Within r²SCAN, Sc₃TiN₄ in Pm-3m is found to have a r.m.s. velocity on the Fermi surface of 7.01 10⁵ m/s, a plasma frequency for light polarized along a of 4.40 eV, a b-axis plasma frequency of 4.40 eV and a plasma frequency along the c axis of 4.40 eV.
Within r²SCAN, CaLaPt(001) in P4/mmm is found to have an E_surf of 0.70 J m-2.
Within r2SCANh, FeV2O6 in C2/c is found to have a total magnetic moment per atom of 0.00 μ_B/atom.
RbBeP in P6₃/mmc (temperature: 300) was studied in Boltzmann equation in r2SCAN+rVV10, where its r2SCAN BTE lattice thermal conductivity at 300 K, averaged over x, y and z equals 12.92 W/mK, its lattice thermal conductivity along the least conductive direction at 300 K (dispersion-corrected r2SCAN) equals 5.19 W/mK, its lattice thermal conductivity anisotropy κ_max/κ_min at 300 K (dispersion-corrected r2SCAN) equals 3.2, its mode-averaged phonon linewidth normalized by frequency at 300 K in r2SCAN with van der Waals corrections equals 2.2 % and its proportion of κ_L due to wave-like phonon tunnelling at 300 K (Boltzmann equation, r2SCAN) equals 0.00 %.
RbNb₃Se₃ in P2₁/m (species: Se) was studied in r²SCAN, where its decomposition energy for Se(s) loss equals 1.91 eV per Se atom and its first-step mass loss due to Se release equals 21.9 %.
Within r2SCAN+rVV10, Y₂Sc₃S₆ in C2/m is found to have a formation energy from the elements of -2.30 eV atom⁻¹.
Within HSE06 with spin-orbit coupling where it matters, over all directions, GeSiAs in R-3m is found to have an average electron effective mass of 0.29 m_0.
Within r2SCAN, quasi-harmonic to first order, Cu₂Ag₆Zn₃Si₂ in Pmma is found to have a r2SCAN-calculated average linear thermal expansivity at T = 300 K of 20.2 10⁻⁶/K, a r2SCAN Grüneisen parameter γ at 300 K of 2.42 and a thermal pressure coefficient αK_T at 300 K calculated with r²SCAN of 6.17 MPa/K.